Calculated properties

Q: What does rev-vdW-DF2//r2SCAN+rVV10 give for the reaction GeH3SiH3(g) → GeH2SiH3* + H* (dissociative adsorption) at neighbouring atoms of two dimers in one row (bare Si and bare Si) on clean silicon (001) surface with the 2×1 reconstruction (cell area 2.36 nm²) (remark: r2SCAN+rVV10 missed its lab check on barriers)?
A: The activation barrier (from the adsorbed state) is 0.26 eV, the transition-state energy (relative to the separated reactants) is -0.45 eV, the reverse barrier is 1.70 eV and the overall barrier (largest rise from any state to a later one) is 0.26 eV.

Task: estimate the HSE06-D3(BJ)//r2SCAN+rVV10 result for the reaction Ge-H* + AlMe3 → Ge-Me* + AlHMe2 (ligand's swap with surface hydrogen) on Ge(100)-(2×1)-H with singly H-terminated dimer atoms (1.28 nm² supercell) (remark: not checked against measurements).
Answer: activation barrier (from the adsorbed state) 1.04 eV, transition-state energy (relative to the separated reactants) 0.33 eV, reverse barrier (from the adsorbed products) 0.96 eV and overall barrier (largest rise from any state to a later one, desorption included) 1.04 eV

Task: estimate the HSE06-D3(BJ)//r2SCAN+rVV10 with a CCSD(T) cluster correction result for the reaction O-InMe2* + H2O2 → O-InMe(OMe)* + H2O (oxidant's insertion; following O-H* + InMe3 → O-InMe2* + CH4; the grafted In is bonded to one O and one OH of the surface) on α-cristobalite SiO2(101) surface with 4.9 single silanol groups/nm² (cell area 1.63 nm²) (remark: not checked against measurements; a higher saddle may lie on the way; other bonds change too).
Answer: activation barrier (from the adsorbed state) 1.37 eV, transition-state energy (relative to the separated reactants) 0.53 eV and reverse barrier (from an intermediate) 4.93 eV

Q: What does rev-vdW-DF2//r2SCAN+rVV10 give for the reaction N-H* + MnCp2 → N-Mn(C5H5)* + CpH (first ligand exchange) on β-Si3N4(0001) with mixed NH2 (6.0 per nm²) and NH (6.0 per nm²) termination (1.50 nm² supercell) (remark: r2SCAN+rVV10 missed its lab check on barriers)?
A: The activation barrier (from the adsorbed state) is 1.18 eV, the transition-state energy (relative to the separated reactants) is 0.50 eV, the reverse barrier (from the adsorbed products) is 0.34 eV and the overall barrier (largest rise from any state to a later one, desorption included) is 1.18 eV.

Q: What does rev-vdW-DF2//r2SCAN+rVV10 give for the ligand transfer O* + TaF5 → O-TaF4* + F*, which hands F to a top Zn atom (originally bonded to 3 O) on clean w-ZnO(10-10) (1.34 nm² supercell) (remark: not checked against measurements; a higher saddle may lie on the way; the saddle may be that of another motion)?
A: The activation barrier (from the adsorbed state) is 0.87 eV, the transition-state energy (relative to the separated reactants) is -1.58 eV and the reverse barrier is 0.01 eV.